reduced-density amorphous InGaZnO4 (ρ = 4.75 g cm⁻³), Ga atom (bonded to 4 O at 1.81 to 1.92 Å), defect-free, melt-quenched sample 1 | r2SCAN with semicore states (remark: such values missed their lab check; a learned potential made the glass; the sign means little, as η is near 1) | ⁷¹Ga quadrupolar coupling constant C_Q: 19.3 MHz
amorphous SiO2 with 4.1 OH per nm², reaction [C6H5O3P]H* + MoCl5 → [C6H5O3P]MoCl4* + HCl at a full inhibitor layer of phenylphosphonic acid (bound by PhPO3H2 + OH* → PC6H6O3* + H2O; 3.4 per nm²), less one molecule per cell,, 1.45 nm² cell | HSE06-D3(BJ)//r2SCAN+rVV10 (remark: not checked against measurements; a chelated product may be lower; one patch of a glass that a learned potential made; the slab has a lower form) | reaction energy from the separated reactants to the separated products: 0.40 eV